Computed values

## aqueous [TaO(C2H4NO2)(OH)3]⁻, distorted octahedral, singlet, ligand bound by 1 O on N and 1 carbonyl O, protonated at amide N; ligand, in any protonation state: acetohydroxamate
B3LYP-D4/C-PCM with no outer waters results
highest harmonic wavenumber: 3822 cm-1